Computed values

At the HSE06 ΔSCF on r2SCAN geometries level, a Zn atom (neighbours O at 1.98, 2.03 and 2.09 Å; H at 1.71 Å; nearest metal Zn at 3.02 Å; 1.71 Å from the defect) at an O vacancy holding one H (charge -1; as H on metal; the missing O was bonded to 1 In, 1 Ga and 1 Zn; nearest metals Zn at 1.8 Å, In at 2.4 Å, Ga at 2.8 Å, In at 2.9 Å and Zn at 3.0 Å) in low-density amorphous InGaZnO4 (5.53 g/cm³) (remark: not checked against measurements; a learned potential made the glass; metals trap two of the electrons, and in HSE06 such forms are almost never as stable as charge +1; includes a lasting rearrangement of the glass; without the cell's charged background, about 0.2 eV higher per unit of positive charge) shows a core-level Zn 2p binding-energy shift (relative to its element's mean in the defect-free film) of 0.37 eV.